DFT-PBE predicts that Pb4CdSe3Te2 in Cm has an average nearest-neighbor distance at the 6-coordinate Cd site of 2.956 Å.
DFT-r2SCAN gives monoclinic ordered CdSe0.25Te0.75 in C2/m an average nearest-neighbor distance at the 6-coordinate Cd site of 3.002 Å.